Computed values

Within DFT-r2SCAN, an O atom (bonded to 1 In and 2 Ga; 3.82 Å from the defect) at interstitial H (charge -1; as a hydroxyl; nearest metals Ga at 2.5 Å, In at 2.7 Å, Ga at 2.8 Å, Ga at 3.0 Å and In at 3.1 Å) in In-Ga-O in the amorphous phase (In:Ga at. ratio 1:2) (remark: such values missed their lab check; a learned potential made the glass; metals trap two of the electrons, and in HSE06 such forms are almost never as stable as charge +1) is found to have a C_Q (e²qQ/h) of ¹⁷O of 5.26 MHz and an EFG asymmetry parameter η of 0.30. the gas-phase ligand exchange Al(CH3)2Cl + GeH4 → AlH(CH3)Cl + GeH3CH3 was studied in transition-state theory with Eckart tunneling on ωB97M-V//ωB97X-D3(BJ) (remark: not checked against measurements), where its log10 rate constant (cm3 molecule-1 s-1, 100 °C, high-P limit) equals -31.6, its log10 rate constant (cm3 molecule-1 s-1, 200 °C, high-P limit) equals -27.8, its log10 rate constant (cm3 molecule-1 s-1, 300 °C, high-P limit) equals -25.3 and its log10 rate constant (cm3 molecule-1 s-1, 400 °C, high-P limit) equals -23.6. Within RPBE//rev-vdW-DF2, the splitting of surface-bound SiN(CH3)2 into surface-bound N(CH3)2 and one silicon adatom on the cobalt/silicon-terminated (110) face of CoSi2 is found to have an activation energy (E_a) relative to the adsorbed reactant state of 1.40 eV. Within HISS, O vacancy with added N near the amorphous Al2O3/amorphous InGaZnO4 interface (2.4 Å into the amorphous InGaZnO4 from interface 1) (remark: one site in one model; one charge is only metastable; the glass itself may hold the carrier; the defect moves or rebonds away from this site; includes a wider rearrangement of the stack; its depth differs with its charge; the same calculation in HSE06 missed its lab check) is found to have a Fermi level above the amorphous InGaZnO4 VBM at which charge states +4 and +3 have equal formation energy of 3.97 eV. An O atom (bonded to 2 Ga and 1 Zn; 3.04 Å from the defect) at an O vacancy holding one H (charge +1; as H on metal; the missing O was bonded to 2 Ga and 1 Zn; nearest metals Ga at 1.8 Å, Zn at 2.1 Å, Ga at 2.7 Å, Ga at 3.6 Å and Ga at 3.6 Å) in Ga-Zn-O in the amorphous phase (Ga:Zn at. ratio 2:1) was studied in HSE06 on r2SCAN geometries (remark: such values missed their lab check; a learned potential made the glass), where its C_Q (e²qQ/h) of ¹⁷O equals 6.78 MHz. Within HSE06 on r2SCAN geometries, Mo_Si at the C-core 30° Shockley partial in the basal plane of hexagonal silicon carbide [P63mc] (4H polytype, Burgers vector 1/3⟨1-100⟩, line along ⟨11-20⟩, glide plane (0001), core structure: glide set, with its core atoms paired along the line, one defect per 12.3 Å of line) (remark: not checked against measurements) is found to have a most stable charge state at the dislocation core with the Fermi level at mid-gap of 0.00 e, a most stable charge state in the bulk with the Fermi level at mid-gap of 0.00 e, a +1/0 charge-state transition energy at the dislocation core, referenced to the bulk valence band edge of 1.11 eV, a 0/-1 charge-state transition energy at the dislocation core, referenced to the bulk valence band edge of 1.83 eV, a bulk defect level (+2/+1) above E_v of 0.54 eV and a bulk defect level (+1/0) above E_v of 1.19 eV. An ordered monolayer of the carboxylic acid C7HF5O2 (R-COOH → RCOO* + ½ H2, R = pentafluorophenyl) on bare Ir(111) (2.62 molecules per nm², 1 per cell) was studied in optB88-vdW on rev-vdW-DF2 geometries (remark: not checked against measurements; a thicker slab probably binds a little more strongly), where its monolayer formation energy per molecule from the uncoated substrate and the vapor (negative values favorable) equals -1.26 eV. Within DFT-r2SCAN, a cerium dopant on a gallium site in gallium phosphide is found to have a nearest-neighbour distance d_NN of Ce (neighbour: P), charge +1 of 2.60 Å, an off-center distance of the Ce dopant, charge state +1 of 1.03 Å, a nearest-neighbour distance d_NN of Ce (neighbour: P), charge 0 of 2.64 Å and an off-center distance of the Ce dopant, charge state 0 of 1.02 Å. Within LAK ΔSCF on r2SCAN geometries, an O atom (neighbours Ga at 1.85 Å (which has 4 O), Ga at 1.86 Å (4 O), Zn at 2.00 Å (4 O); 3.36 Å from the defect) at an O vacancy (charge +2; the missing O was bonded to 2 Ga and 1 Zn; nearest metals Zn at 2.1 Å, Ga at 2.3 Å, Ga at 2.9 Å, Ga at 3.0 Å and Zn at 3.7 Å) in amorphous mixed oxide of indium, gallium and zinc in the atomic proportions 1:2:1 (remark: not checked against measurements; a learned potential made the glass; without the cell's charged background, about 0.2 eV higher per unit of positive charge) is found to have an O 1s core-level shift (CLS) from the mean O binding energy in the pristine film of 0.14 eV. Within DFT-HSE06, Zn on Ga's site next to a vacancy of As in zinc-blende GaAs [F-43m] (in its lowest form at each charge) is found to have a ΔE_form at ε_vol = -1.5% (hydrostatic), q = +2, E_F at VBM of 138 meV, a ΔE_form at ε_vol = +1.5% (hydrostatic), q = +2, E_F at VBM of -142 meV, a change in defect formation energy at -2% biaxial strain in the (001) plane, most favorable orientation, charge state +2, Fermi level at the VBM of 333 meV, a change in defect formation energy at +2% biaxial strain in the (001) plane, most favorable orientation, charge state +2, Fermi level at the VBM of 24 meV, a ΔE_form (-1% strain, uniaxial stress ∥ [110], q = +2, E_F at VBM, most stable orientation) of 156 meV and a ΔE_form (+1% strain, uniaxial stress ∥ [110], q = +2, E_F at VBM, most stable orientation) of 0 meV. Within rev-vdW-DF2, the band of the symmetric Si-C stretch of CH3 bonded to Si (mixed with the symmetric Si-O stretch of O bonded to two Si; one mode per cell) at the reacting site after the step O-H* + SiMe3(NMe2) → O-SiMe3* + HNMe2 on α-quartz SiO2(10-10) with 7.6 vicinal silanols per nm² (1.3 nm² cell) (remark: such values missed their lab check in r2SCAN+rVV10; the product may have lower forms; less sure, as it couples to atoms that were held) is found to have a ν̃_harm of 575 cm⁻¹. The hydrogen–niobium complex (H_i–Nb_Hf) in m-hafnium oxide (charge 0) was studied in DFT-r2SCAN, where its Bader charge of one O atom 1.9 Å from the defect center (lower value of the 2 types at that distance) equals -1.31 e, its O Bader charge averaged over 2 atoms of the type with the higher signed value among 2 types 1.9 Å from the defect center equals -1.24 e, its Bader charge of one O atom 2.1 Å from the defect center equals -1.32 e, its Bader charge of one O atom 2.8 Å from the defect center equals -1.26 e, its Bader charge of one Hf atom 2.8 Å from the defect center equals 2.65 e and its ⟨q_Bader⟩ over 2 O atoms at 2.9 Å from the defect centre equals -1.33 e. N(CH3)2 adsorbed on Al/Cu-terminated η2-CuAl (001) (b < c < a axis convention) was studied in rev-vdW-DF2, where its q_ads (Bader) equals -0.88 e, its work function change upon adsorption at one adsorbate per 1.23 nm² equals -0.39 eV and its highest-frequency harmonic mode of the adsorbate equals 2965 cm⁻¹. Within ωB97M-V/SMD//B3LYP-D4 with no outer waters, [Ir(C3H4N2)(H2O)5]³⁺(aq) (octahedral, singlet, ligand bound by 1 ring N, protonated at ring N; ligand, in any protonation state: pyrazole) is found to have a Wiberg bond order of the Ir–N(ring) bond of 0.53, a WBI_min(Ir–OH2) of 0.32 and a largest Ir–O(water) Wiberg bond index of 0.39. Within r2SCAN+rVV10//rev-vdW-DF2, the reaction Al(CH3CH(CH2)CH3)(iPr-amd)* → Al(CH3CH(CH2)CH3)* + iPr-amd* on Al-terminated Ni2Al3(10-11) (iPr-amd: N,N'-diisopropylacetamidinate) (remark: the same calculation in rev-vdW-DF2 missed its lab check) is found to have an activation energy (E_a) relative to the adsorbed reactant state of 1.29 eV. The recoil ejection of SiBr from the surface of H-passivated Si(100)-2×1 (one H on every dimer atom) after H-to-Br exchange at an areal density of 6.8 nm⁻² (kick along the outward normal to the group SiBr as a whole, which has 3 Si-Si bonds to the surface and whose Si lies 2.10 Å below the highest atom, 1.18 nm² cell at 0 K) was studied in DFT-r2SCAN (remark: this method missed its lab check on differences between elements' cohesive energies), where its energy cost of removing a neutral SiBr group with both fragment and surface held rigid equals 6.16 eV. Within rev-vdW-DF2, an interstitial Cl atom beneath the Cu(100) surface (1.7 Cl atoms/nm², most stable site 2.15 to 4.3 Å deep) (remark: this method missed its lab check on pure metals; metastable, as a structure with a displaced host atom lies over 1 eV lower) is found to have an energy change on inserting one Cl atom into the solid from gaseous HCl with evolution of ½ H2 gas (negative if energy is released) of 4.34 eV and an energy relative to the adsorbed state Cl* of 5.63 eV. the elementary step SiH3N(CH3)2(ads) → SiH2N(CH3)2(ads) + H(ads) on CsCl-structured RuSi(110) terminated by both Ru and Si, at CO precoverage of 6.2 nm⁻² (0.97 nm² cell) was studied in harmonic transition-state theory on rev-vdW-DF2 (remark: this method missed its lab check on clean surfaces' barriers; the surface itself rearranges; may be too fast, as any rise to the separated fragments isn't counted), where its log10 γ (reaction probability per gas-phase collision with the surface, no blocking by the layer, 300 °C) equals -0.1. Within DFT-r2SCAN, a Ga atom (bonded to 4 O; 1.76 Å from the defect) at an O vacancy (charge +2; the missing O was bonded to 2 In and 1 Ga; nearest metals Ga at 1.8 Å, In at 2.4 Å, In at 2.6 Å, Zn at 3.2 Å and In at 3.5 Å) in amorphous mixed oxide of indium, gallium and zinc in the atomic proportions 5:1:6 (remark: such values missed their lab check; a learned potential made the glass) is found to have a ⁷¹Ga quadrupole coupling constant (C_Q) of -14.5 MHz and an EFG asymmetry parameter η of 0.29. The band of the bend of OH bonded to Ge (mixed with the antisymmetric N-C stretch of CH3 bonded to N; rock of CH3 bonded to N; one mode per cell) at the reacting site after the step O-H* + Hf(NMe2)4 → O-Hf(NMe2)3* + HNMe2 on Ge(100)-(2×1), with one OH and one H on each dimer, and every OH on the same side of the row (1.3 nm² cell) was studied in r2SCAN+rVV10 (remark: the product may have lower forms), where its band composition (share of the assigned motion) equals 61 %. An O atom (of a hydroxyl; neighbours In at 2.10 Å (which has 6 O), In at 2.26 Å (6 O), In at 2.32 Å (5 O); H at 0.975 Å; 0.98 Å from the defect) at two interstitial H from a split H2 (charge 0; as one H on metal and a hydroxyl; the metals nearest to either H are In at 1.9 Å, In at 2.0 Å, In at 2.5 Å, In at 2.6 Å and In at 2.7 Å) in amorphous mixed oxide of indium, gallium and zinc in the atomic proportions 10:1:1 was studied in LAK on r2SCAN geometries (remark: such values missed their lab check; a learned potential made the glass), where its C_Q (e²qQ/h) of ¹⁷O equals -5.78 MHz and its EFG asymmetry parameter η equals 0.14. Within LAK on r2SCAN geometries, an In atom (neighbours O at 2.08, 2.12, 2.29 and 2.33 Å; nearest metal Ga at 3.09 Å; 3.02 Å from the defect) with the most spin in its sphere at an O vacancy holding one H (charge 0; as H on metal; the missing O was bonded to 1 In and 2 Ga; nearest metals Ga at 1.7 Å, Ga at 2.1 Å, In at 3.0 Å, Ga at 3.2 Å and Ga at 3.3 Å) in amorphous mixed oxide of indium, gallium and zinc in the atomic proportions 1:4:1 (remark: a learned potential made the glass; it may ionize in a larger cell; this form is never the stable one in HSE06) is found to have a s-orbital spin population in the atom's PAW sphere of 0.236 electrons, a p-electron spin moment of the atom within its PAW sphere of 0.082 electrons and an atomic d spin population ρ_d within the PAW radius of -0.003 electrons. W–Cl bond cleavage in WCl* on Si-terminated tetragonal WSi2(112) precovered to 12.1 Si per nm² (1.24 nm² cell) was studied in harmonic transition-state theory on RPBE//rev-vdW-DF2 (remark: the surface itself rearranges), where its log10 of the forward rate constant in s⁻¹ at 200 °C equals 8.1, its log10 of the forward rate constant in s⁻¹ at 300 °C equals 8.9 and its log10 of the forward rate constant in s⁻¹ at 400 °C equals 9.4. a short-circuited Pt(111)/Hf0.5Zr0.5O2(111)/Pt(111) capacitor with the film in the ferroelectric Pca2_1 phase (6 cation planes thick, ordered alloy, fcc Pt strained to fit the film, abrupt single-domain model, polarization counted from cubic fluorite, with 1/2 N added for each outermost cation at its top interface, polarized toward the top interface) was studied in RPBE on r2SCAN+rVV10 geometries (remark: not checked against measurements; an electrode reconstructed; an electrode reconstructed in the reference capacitor), where its change in electron barrier height at the top interface relative to the stoichiometric interface equals -0.28 eV. Within DFT-r2SCAN, cubic aluminum nitride [F-43m] (in tension along [110], other stresses relaxed) is found to have a tensile stress (true) at 1% extension of 3.33 GPa, a tensile stress (true) at 2.5% extension of 7.98 GPa, a tensile stress (true) at 5% extension of 14.7 GPa, a tensile stress (true) at 7.5% extension of 20.4 GPa, a tensile stress (true) at 10% extension of 24.9 GPa and a tensile stress (true) at 12.5% extension of 28.6 GPa. Within r2SCAN+rVV10//rev-vdW-DF2, the surface reaction Pt(CH3)2(CO)2* → Pt(CH2)(CH3)(CO)2* + H* over PtSi(011), Si-terminated, axes b < a < c, with a preadsorbed Si density of 15.8 per nm² (1.58 nm² cell) (remark: the same calculation in rev-vdW-DF2 missed its lab check on clean surfaces' barriers; the surface itself rearranges; the search may have missed a lower arrangement of the layer; a lower path, on which other bonds change too, may exist; it binds differently on the clean surface) is found to have a transition-state destabilisation relative to the clean surface, both energies referenced to the gas (positive = less stable) of 1.31 eV. A Zn atom (bonded to 4 O; 3.08 Å from the defect) at an O vacancy with one H 4.0 Å away (charge -1; as H on metal; the missing O was bonded to 4 Zn; the metals nearest to the vacant site are In at 1.9 Å, Zn at 2.0 Å, Zn at 2.0 Å, Zn at 2.0 Å and In at 3.2 Å) in In-Zn-O in the amorphous phase (In:Zn at. ratio 1:5) was studied in HSE06 on r2SCAN geometries (remark: such values missed their lab check; a learned potential made the glass; it may ionize in a larger cell; metals trap two of the electrons, and in HSE06 such forms are almost never as stable as charge +1), where its ⁶⁷Zn quadrupole coupling constant (C_Q) equals -28.2 MHz. Within PBEsol ΔSCF on HSE06 geometries, an O atom (bonded to 3 Al at 1.82 to 2.15 Å; 4.8 Å from the defect's centre; 6.5 Å into the amorphous Al2O3 from the interface) at an O vacancy (charge 0; 3.8 Å into the amorphous Al2O3 from the interface) in a stack of Al2O3 on Si(001) (remark: atoms' shifts narrowly missed their lab check; one small model of the interface; includes a wider rearrangement of the stack; not converged with the cell's size) is found to have an O 1s core-level shift relative to the same atom in the defect-free structure of 1.11 eV and an initial-state component of the O 1s CLS vs. the same atom in the defect-free cell of 1.32 eV. Within r2SCAN+rVV10, zinc blende Zn0.67Mg0.33O with Ga on 4.17% of the cation sites and compensating vacancies on 2.08% of the cation sites (stress-free, one quasi-random Zn29Mg16Ga2O48 cell) (remark: not checked against measurements) is found to have a cell parameter a of 4.542 Å. Within r2SCAN+rVV10 on r2SCAN geometries, an extra Mn atom in amorphous Al2O3 (charge 0, mean over cells' lowest sites) (remark: not checked against measurements; a learned potential made the glass; an electronic state is unsure) is found to have a heat of solution relative to bulk Mn of 2.32 eV and an E_sol (ref. free Mn atom) of -1.13 eV. An O atom (bonded to 1 In, 1 Ga and 1 Zn; 3.88 Å from the defect) at interstitial H (charge -1; as H on metal; nearest metals In at 1.9 Å, In at 2.0 Å, Zn at 2.3 Å, Zn at 2.8 Å and In at 3.2 Å) in amorphous In-Ga-Zn oxide (In:Ga:Zn = 3:1:2) was studied in DFT-r2SCAN (remark: such values missed their lab check; a learned potential made the glass; usually not the lowest form at this charge), where its C_Q (e²qQ/h) of ¹⁷O equals 4.27 MHz and its EFG asymmetry parameter η equals 0.38. Si substituting for one N atom 2.1 Å below the (100) surface of TiN was studied in rev-vdW-DF2 (remark: this method missed its lab check on pure metals), where its E_f(Si_N) with μ_Si from bulk Si and μ_N = E(NH3, g) − 3/2 E(H2) equals 5.78 eV.